DFT results

Calculations on Cu4HfS4 [I-42m] with r2SCAN yield an electric field gradient Vzz at Hf of 3.17 ×10²¹ V/m², a ηQ(Hf) of 0.00, a magnitude of the Hf quadrupole coupling constant of 259 MHz, a position of the highest-frequency peak in the hafnium NQR spectrum of 55.4 MHz, an electric field gradient Vzz at S of -2.32 ×10²¹ V/m² and a ηQ(S) of 0.04.
Calculations on V3Mo2Al [P4/mmm] with r2SCAN yield a magnitude of the Al quadrupole coupling constant of 5.96 MHz and a position of the highest-frequency peak in the aluminum NQR spectrum of 1.79 MHz.
With r2SCAN, we obtain for LiCuGeF6 [P-31c] an enthalpy of formation of -2.44 eV atom⁻¹.
Calculations on L12 Ni3Pd [Pm-3m] with r2SCAN yield an atomic volume of 11.7 Å3/atom.
Calculations on Mg6Pd2In [Immm] with r2SCAN yield a reflectivity (450 nm) of 74 %, a reflectivity (550 nm) of 78 %, a reflectivity (633 nm) of 80 % and a reflectivity (650 nm) of 80 %.
With r2SCAN+rVV10, we obtain for La4BiSb2Te [P2/m] an elastic stiffness constant C46 of 20.7 GPa.
With HSE06, we obtain for Ag3HfBr2F6 [C2/m] a computed bandgap energy of 0.00 eV.
Calculations on Rb4KF5 [I4/m] with r2SCAN + SOC yield a r2SCAN gap with SOC of 6.42 eV.
Calculations on Ta2CAs [R3m] with r2SCAN yield an enthalpy of formation of -0.60 eV atom⁻¹.
With r2SCAN, we obtain for TmNi4P2 [P4_2/mnm] an incompressibility of 188 GPa.
With r2SCAN, we obtain for tI32-BaGe3 a shortest Ge–Ge distance of 2.48 angstrom and a Ba–Ge nearest-neighbor distance of 3.45 angstrom.
Calculations on CaLaTiO4 [Aem2] with r2SCAN+U yield an occupation n_5d per La atom of 1.2, a centroid of the occupied La 5d PDOS (E_VBM = 0) of -5.34 eV, an occupation n_4f per La atom of 0.2, a centroid of the occupied La 4f PDOS (E_VBM = 0) of -4.48 eV, an occupation n_3d per Ti atom of 2.2 and a centroid of the occupied Ti 3d PDOS (E_VBM = 0) of -3.87 eV.
With r2SCAN, we obtain for CaPdSi2 [Cmcm] a magnitude of the Pd quadrupole coupling constant of 92.2 MHz and a position of the highest-frequency peak in the palladium NQR spectrum of 27.2 MHz.
With r2SCAN, we obtain for Rb2SrCr2O8 [R-3m] an electric field gradient Vzz at Rb of -4.64 ×10²¹ V/m², a ηQ(Rb) of 0.00, a magnitude of the Rb quadrupole coupling constant of 15.0 MHz, a position of the highest-frequency peak in the rubidium NQR spectrum of 7.49 MHz, an electric field gradient Vzz at Sr of -10.4 ×10²¹ V/m² and a ηQ(Sr) of 0.00.
With r2SCAN, we obtain for La2Ir3Sb4 [Pnma] an occupation n_5d per La atom of 2.2, a normalized first moment of the occupied La 5d projected density of states about EF of -2.71 eV, an occupation n_4f per La atom of 0.2, a normalized first moment of the occupied La 4f projected density of states about EF of -1.78 eV, an occupation n_5d per Ir atom of 8.2 and a normalized first moment of the occupied Ir 5d projected density of states about EF of -2.89 eV.
Calculations on BaTiPdAs2 [I-4m2] with r2SCAN yield an incompressibility of 66 GPa.